First-principles data

Compound, Symmetry, Case, Theory, ∠(Ge–F–Ge) [deg]
diamond-cubic Ge, Fd-3m, "C on Ge's site next to interstitial F, at the measured lattice, charge +1, Cs symmetry, atom: the defect's F, with 2 Ge as neighbours", r2SCAN, 150